According to LDA against the same structure, ScPtSi (space group P-62m) (compare: structure) has an energy in LDA above the lower structure in its try's report of 36 meV per atom.

According to LDA against the same structure, tantalum carbide (space group #194) (compare: structure) has an energy in LDA above the lower structure in its try's report of 59 meV per atom.

According to LDA against the same structure, potassium aluminum sulfate (space group #164) (compare: structure) has an energy in LDA above the lower structure in its try's report of 36 meV per atom.

At the LDA against the same structure level, LiFeSi2O6 (space group P21) (compare: structure) shows an energy in LDA above the lower structure in its try's report of 106 meV per atom.